cubic MgO2, B_O, doped with 12.5% boron by PBEsol → total spin moment ms of the cell 1 μB, largest atomic spin magnetic moment 0.120 μB
V2Zr4C3N3 (space group P3m1, no. 156), Co_V (next to 6 N), 1/6 substitution by r2SCAN+rVV10 (remark: doubtful) → total spin moment ms of the cell 5.346 μB
VNCl4 (space group P-1), Si substituting for N, 1 in 6 by r2SCAN+rVV10 → total spin moment ms of the cell 3 μB
InAuRa2O4 (space group P4/mmm, no. 123), Pb_Au, 1/4 substitution by PBEsol (remark: doubtful) → total spin moment ms of the cell 0.333 μB, largest atomic spin magnetic moment 0.065 μB
PdSr2O4 (space group Pbam, no. 55), N_O (next to 1 Pd), 1/16 substitution by TASK → total spin moment ms of the cell 0.997 μB, largest atomic spin magnetic moment 0.663 μB
CsCaHF2 (space group P4/mmm), Bi substituting for Ca, 1 in 6 by BEEF-vdW → total spin moment ms of the cell 0.999 μB, largest atomic spin magnetic moment 0.440 μB
CrGaB2O6 (space group R-3), neutral Ga vacancy, 40-atom cell by mBEEF → total spin moment ms of the cell 8.999 μB, largest atomic spin magnetic moment 2.914 μB
AgFr5Sb2 (space group R-3m, no. 166), Sn_Sb, 1/8 substitution by Hartree-Fock → total spin moment ms of the cell 1 μB, largest atomic spin magnetic moment 0.293 μB
NiPdPtCo (space group I-4m2, no. 119), C_i^{0}, 32-atom supercell by v2-sregTM (remark: doubtful) → total spin moment ms of the cell 23.88 μB
NaCsSe (space group P4/nmm, no. 129), Va_Na^{0}, 24-atom supercell by vdW-DF-cx → total spin moment ms of the cell 0.905 μB, largest atomic spin magnetic moment 0.103 μB
AlB2N3 (space group Pm, no. 6), C_N (site 4 of 6), 1/36 substitution by r2SCAN → total spin moment ms of the cell 1 μB, largest atomic spin magnetic moment 0.382 μB
MgO (space group Fm-3m, no. 225), Ga_Mg, doped with 12.5% gallium by PBEsol (remark: doubtful) → total spin moment ms of the cell 0.140 μB, largest atomic spin magnetic moment 0.032 μB
Li3IrO4 (space group P-1), neutral Ir-on-Li antisite (site 2 of 2), 32-atom cell by r2SCAN (remark: doubtful) → total spin moment ms of the cell 0.123 μB, largest atomic spin magnetic moment 0.845 μB
CaCsP (space group P4/nmm, no. 129), P_i^{0}, 48-atom supercell by PBEsol → total spin moment ms of the cell 1 μB, largest atomic spin magnetic moment 0.168 μB
PdCs2H2 (space group Pnnm, no. 58), Au_Pd, 1/6 substitution by r2SCAN0 (remark: doubtful) → total spin moment ms of the cell 0.500 μB, largest atomic spin magnetic moment 0.018 μB
stannite CdCu2GeTe4, Sc_Cd, 1/4 substitution by r2SCAN (remark: doubtful) → total spin moment ms of the cell 0.261 μB, largest atomic spin magnetic moment 0.083 μB
Ga2InP3 (space group Pmn2_1, no. 31), Ga_P^{0} (next to 1 Ga and 3 In), 24-atom supercell by LDA (remark: doubtful) → total spin moment ms of the cell 0.181 μB, largest atomic spin magnetic moment 0.041 μB
rock-salt SnSe (space group Fm-3m), Cr substituting for Sn, 1 in 16 by PBEsol → total spin moment ms of the cell 4 μB, largest atomic spin magnetic moment 3.685 μB
ordered Mg0.5Zn0.5In2O4 (space group R3m, no. 160), Cd_In (4-fold site), doped with 12.5% cadmium by SCAN+rVV10 → total spin moment ms of the cell 1 μB, largest atomic spin magnetic moment 0.133 μB
Li2MnSnSe4 (space group I-4), Sb substituting for Mn, 1 in 4 by CAM-B3LYP (remark: doubtful: the k-mesh, or the interpolation on it, may be too coarse) → total spin moment ms of the cell 4 μB
V2Mg2O7 (space group C2/m, no. 12), Va_O^{0} (4-fold site), 33-atom supercell by PBEsol → total spin moment ms of the cell 2 μB, largest atomic spin magnetic moment 0.545 μB
AgNCO (space group Cmcm, no. 63), Va_N^{0}, 32-atom supercell by r2SCAN+D3(BJ)-ATM → total spin moment ms of the cell 0.994 μB, largest atomic spin magnetic moment 0.145 μB
AuCuF5 (space group C2/c, no. 15), Va_Cu^{0}, 28-atom supercell by r2SCAN+rVV10 → total spin moment ms of the cell 1 μB, largest atomic spin magnetic moment 0.794 μB
BaLi2SiSSe3 (space group Cm, no. 8), Cl_Se (site 1 of 2), 1/12 substitution by SOGGA → total spin moment ms of the cell 0.997 μB, largest atomic spin magnetic moment 0.238 μB